Computed values

HSE06@PBE predicts that ZrPtS2Se2 (Pm) has a calculated lowest direct bandgap of 1.361 eV.